Calculated properties

ωB97M-V//ωB97X-D3(BJ) gives gaseous YOCl (name: chlorooxoyttrium) (remark: not checked against measurements) a vertical ionization energy of 9.31 eV, an adiabatic ionization energy of 8.80 eV, a vertical electron affinity (VEA) of 1.19 eV, an adiabatic electron affinity EA_ad of 1.28 eV and a vertical detachment energy of the anion of 1.34 eV.

r2SCAN + Kubo-Greenwood on PBEsol geometries predicts that randomly distributed substitutional Sc on Al sites in Al2Sc in Fd-3m, #227 (mean over directions with stationary atoms, defect-to-lattice-site ratio 5.9:100, or 9% of the aluminum positions) (remark: not checked against measurements) has a residual resistivity ρ0 of 120 uOhm cm and a concentration-normalised residual resistivity of the defects of 20 μΩ cm per % of sites.

scalar-relativistic PBE0 predicts that a free pair of neutral zirconium and rhodium atoms (lowest state found, E(AB) − E(A) − E(B)) (remark: not checked against measurements) has an interatomic potential at 1.3 Å of 36.19 eV, an interatomic potential at 1.4 Å of 19.40 eV, an interatomic potential at 1.5 Å of 9.075 eV, an interatomic potential at 1.6 Å of 2.827 eV, an interatomic potential at 1.8 Å of -3.003 eV and an interatomic potential at 2 Å of -4.555 eV.

r²SCAN gives B2 PdCu in Pm-3m, #221 (relaxed using the r2SCAN functional) a ⟨vF⟩ of 7.23 ×10⁵ m/s.